We ran rev-vdW-DF2 on Al* on Ru(10-15) and found that its shortest interfacial Al–Ru bond, adsorbate Al to surface Ru is 2.54 Å.